- Sn4CdTe5 in I4/m, no. 87: PET-OMat-S (machine-learned potential) bulk modulus B 40 GPa
- VRh2Ga in P4/mmm, no. 123: PET-MAD-S 1.6 (machine-learned potential) bulk modulus B 202 GPa
- Sr4PbO5 in I4, no. 79: SevenNet-l3i5 (machine-learned potential) bulk modulus B 76 GPa
- BaSrZnAg in F-43m: PBEsol bulk modulus B 28 GPa
- VIrAl2 in P4/mmm, no. 123: PBEsol bulk modulus B 194 GPa
- NbSi5Mo2Ru4 in I4/mmm, no. 139: PBEsol bulk modulus B 259 GPa
- Sc2GaAl2N5 in R3m, no. 160: HSE06 bulk modulus B 243 GPa
- La3GaC in Pm-3m: r2SCAN bulk modulus B 59 GPa
- Ti2MoAu in Ama2, no. 40: PBEsol bulk modulus B 187 GPa
- Ti2ZnAl3 in P63/mmc: HSE06 bulk modulus B 120 GPa
- Ta2MoCB2 in Pm, no. 6: PBEsol bulk modulus B 282 GPa
- Mo2RuNi in P4/mmm: PBEsol bulk modulus B 286 GPa